formula; functional; remark; result
I4/mmm Bi2O2Te(112) on P42/m La2Pd2O5(100); r2SCAN+rVV10; -; "work of separation (WoS) 1.38 J/m²; closest atomic contact across the interface 2.17 angstrom; interface dipole 0.682 eV"
Co(0001) on NbN(001) (rock salt structure); r2SCAN+rVV10; -; "interfacial cleavage energy 2.60 J/m²; work of adhesion (capped at twice the metal surface energy) 2.60 J/m²; Young–Dupré contact angle 88.9 degrees; interface distance d_int 2.24 angstrom"
I4/m Ba2CaWO6(001) on F-43m InP(100), fit 2; r2SCAN+rVV10; -; "work of separation (WoS) 1.27 J/m²; closest atomic contact across the interface 2.10 angstrom; interface dipole -2.18 eV"
Cr3C2(001) on a cubic CdS(110) substrate; r2SCAN+rVV10; this method failed a lab check: work of separation; work of separation (WoS) 2.12 J/m²